LaPdSb (P6₃mc) by HSE06 hybrid DFT => calculated band gap 0.00 eV
C₁₈H₁₈Cl₂F₄N₂Pd (P1̄) by r2SCAN+rVV10 => modulus of elasticity in shear 4.0 GPa, E-modulus 10.9 GPa, ν 0.36, mass density 1.85 g/cm^3, bulk modulus (K) 12.3 GPa, universal anisotropy factor A_U 9.9
Ac2CuO4 (I4/mmm) by r2SCAN+U => magnitude of m_s(Cu) with SOC 0.60 μB
Ni3Au2Sn2 (R-3m) by r2SCAN meta-GGA => ρ × λ (worst axis) 14.5 ×10⁻¹⁶ Ω m²
Sr₂PdAu₃Zn₄ (P4̄m2) by r2SCAN meta-GGA => imaginary part of the dielectric constant due to interband transitions at 0.5 eV 94, imaginary part of the dielectric constant due to interband transitions at 0.75 eV 48, imaginary part of the dielectric constant due to interband transitions at 1 eV 37, imaginary part of the dielectric constant due to interband transitions at 1.25 eV 25, imaginary part of the dielectric constant due to interband transitions at 1.5 eV 19, imaginary part of the dielectric constant due to interband transitions at 2 eV 12
LaHoPdSe₃ (P2₁/m) by r2SCAN meta-GGA => lanthanum electric field gradient (V_zz) 7.05 ×10²¹ V/m², asymmetry parameter of the electric field gradient at La 0.64, magnitude of the La quadrupole coupling constant 35.1 MHz, La NQR frequency ν_NQR (highest line) 7.20 MHz
PdCu₅Au₆ (Cmmm) by r2SCAN meta-GGA => Pd 4d PDOS per atom integrated over occupied states 9.5, barycentre of the filled part of the Pd 4d band referenced to the Fermi energy -2.51 eV, Cu 3d PDOS per atom integrated over occupied states 9.8, barycentre of the filled part of the Cu 3d band referenced to the Fermi energy -2.45 eV, Au 5d PDOS per atom integrated over occupied states 9.7, barycentre of the filled part of the Au 5d band referenced to the Fermi energy -4.75 eV
Na₂LaBiO₄ (P2/m) by r2SCAN meta-GGA => average QTAIM atomic volume of Na 8.9 Å^3, average QTAIM atomic volume of La 18.6 Å^3, average QTAIM atomic volume of Bi 18.8 Å^3, average QTAIM atomic volume of O 17.3 Å^3
Ti₄WRu₃ (P4/mmm) by r2SCAN meta-GGA => shortest Ti–Ru bond length 2.65 Å, shortest Ti–W bond length 2.73 Å
Cu15Ta3Nb2S20 (P-42m) by r2SCAN shifted to the HSE06 gap => optical absorption edge at 1 μm⁻¹ (direct transitions only) 3.14 eV, calculated absorption edge offset above E_g 0.45 eV, optical absorption edge at 10 μm⁻¹ (direct transitions only) 3.39 eV, direct-transition absorption coefficient α(589 nm) 0.00 per μm, limiting efficiency of a 0.5-micrometre-thick solar cell based on the direct absorption spectrum 2.8 %
Li₄CrU₃S₈ (C2/m) by HSE06 hybrid DFT => calculated band gap 0.00 eV
RbTlNpBr6 (P-31c) by HSE06 hybrid DFT => calculated direct band gap 2.70 eV
Hf₄Ga₃ (P6/mmm) by r2SCAN meta-GGA => volume-specific absorption cross-section σ_abs/V of a small sphere in H₂O (400–700 nm) 12 μm²/μm³, volume-specific absorption cross-section σ_abs/V of a small sphere in H₂O (700–1350 nm) 4.1 μm²/μm³
RbK₂InCl₄ (P2/m) by r2SCAN+rVV10 => magnitude of the In quadrupole coupling constant 12.7 MHz, In NQR frequency ν_NQR (highest line) 2.12 MHz
Fe₆GaGe (P4/mmm) by r2SCAN meta-GGA => imaginary part of the dielectric constant due to interband transitions at 3 eV 13, imaginary part of the dielectric constant due to interband transitions at 5 eV 7.6
ZrTi2Ni3PdAs4 (Pm) by r2SCAN meta-GGA => formation energy from the elements -0.77 eV/atom
Ti3MnC2As2 (P3m1) by r2SCAN meta-GGA => As 4s PDOS per atom integrated over occupied states 1.6, barycentre of the filled part of the As 4s band referenced to the Fermi energy -11.43 eV, As 4p PDOS per atom integrated over occupied states 3.7, barycentre of the filled part of the As 4p band referenced to the Fermi energy -3.59 eV
PbBi₄Te₇ (P3̄m1) by r2SCAN+rVV10 shifted to the HSE06 gap => calculated absorption edge offset above E_g 0.24 eV, optical absorption edge at 10 μm⁻¹ (direct transitions only) 1.47 eV, direct-transition absorption coefficient α(589 nm) 82 per μm, limiting efficiency of a 0.5-micrometre-thick solar cell based on the direct absorption spectrum 24.0 %
Y6PdTe2 (P-62m) by r2SCAN+rVV10 => Y 4d PDOS per atom integrated over occupied states 2.1, barycentre of the filled part of the Y 4d band referenced to the Fermi energy -1.64 eV, Pd 4d PDOS per atom integrated over occupied states 9.2, barycentre of the filled part of the Pd 4d band referenced to the Fermi energy -3.66 eV, Te 5s PDOS per atom integrated over occupied states 1.6, barycentre of the filled part of the Te 5s band referenced to the Fermi energy -12.52 eV
Ti₂ZnIn (I4/mmm) by r2SCAN meta-GGA => titanium electric field gradient (V_zz) 0.69 ×10²¹ V/m², asymmetry parameter of the electric field gradient at Ti 0.00, magnitude of the Ti quadrupole coupling constant 4.15 MHz, Ti NQR frequency ν_NQR (highest line) 0.889 MHz, zinc electric field gradient (V_zz) -5.90 ×10²¹ V/m², asymmetry parameter of the electric field gradient at Zn 0.00
C24H16Br4Cu2FeN8 (P-1) by r2SCAN+rVV10 => elastic modulus c45 -0.9 GPa, elastic modulus c46 -4.0 GPa, elastic modulus c56 -0.2 GPa
Co₃O₂F₄ (P2₁/c) by r2SCAN+U => ratio of bulk modulus to shear modulus 2.62, longitudinal acoustic velocity 6.59 km/s, speed of sound (transverse waves) 3.31 km/s, Debye-averaged speed of sound 3.72 km/s, Debye temperature (Θ_D) 501 K, theoretical minimum κ_L 1.5 W/m·K
LiAuF₅ (P1̄) by r2SCAN meta-GGA => mean atomic volume 13.8 Å3/atom
C₄H₅CoN₉ (P2₁/c) by r2SCAN+rVV10 => formation energy from the elements 0.13 eV/atom
LaY₃Mg (C2/m) by r2SCAN meta-GGA => average QTAIM atomic volume of La 35.2 Å^3, average QTAIM atomic volume of Y 31.8 Å^3, average QTAIM atomic volume of Mg 31.6 Å^3
La₂PtZnIn (P2₁/m) by r2SCAN meta-GGA => magnitude of the In quadrupole coupling constant 54.2 MHz, In NQR frequency ν_NQR (highest line) 8.98 MHz
SmIrSi₃ (I4mm) by r2SCAN meta-GGA => mean atomic volume 17.4 Å3/atom
Sc₃NiCu₂Al₃ (P6̄2m) by r2SCAN meta-GGA => Sc 3d PDOS per atom integrated over occupied states 1.9, barycentre of the filled part of the Sc 3d band referenced to the Fermi energy -1.84 eV, Ni 3d PDOS per atom integrated over occupied states 8.9, barycentre of the filled part of the Ni 3d band referenced to the Fermi energy -2.10 eV, Cu 3d PDOS per atom integrated over occupied states 9.6, barycentre of the filled part of the Cu 3d band referenced to the Fermi energy -3.53 eV
V₂FePd₆ (Fmmm) by r2SCAN meta-GGA => elastic modulus c11 225 GPa, elastic modulus c12 133 GPa, elastic modulus c13 157 GPa, elastic modulus c22 264 GPa, elastic modulus c23 130 GPa, elastic modulus c33 224 GPa
RbKVSeS₂ (C2/m) by r2SCAN+rVV10 => E_hull 3 meV per atom, energy of cohesion 3.94 eV/atom, mass density 3.01 g/cm^3
NaNpSnBr6 (P-31c) by r2SCAN+U => average net Bader charge per Na atom 0.88 e, average net Bader charge per Np atom 2.00 e, average net Bader charge per Sn atom 1.26 e, average net Bader charge per Br atom -0.69 e
Sc₂CuZn₃ (Pmm2) by r2SCAN meta-GGA => mean atomic volume 16.6 Å3/atom